Calculated properties

Compound; Symmetry; Method; Calculated energy band gap [eV]
BaTe2F10; C2/c; HSE06 with spin-orbit coupling; 6.46